Calculated properties

With r2SCAN ΔSCF on r2SCAN+rVV10 geometries, we obtain for a surface Cu atom (bonded to 2 H and O, and to C of the adsorbate; 0.6 Å below the adsorbate-free surface's top heavy atom) beside reacted ZnEt2 (split into C2H5Zn (on Cu and O) and C2H5O (with O from the slab, with no bond to the surface)) on bare Cu2O(111) (coverage 0.81 per nm²) (remark: its lab check passed, but had no case like this; another termination may be more stable; the surface is metastable, as it has a lower form; includes a rearrangement of the slab; other products may be lower; less sure for a transition metal in a compound) a copper 2p3/2 core-electron binding energy shift (ΔCEBE) from the same level in the substrate of 0.56 eV, a Cu 2p3/2 core-level shift excluding final-state screening, relative to the same line of the substrate of 0.16 eV and a core-hole screening contribution to the Cu 2p3/2 BE shift relative to the substrate signal of 0.40 eV.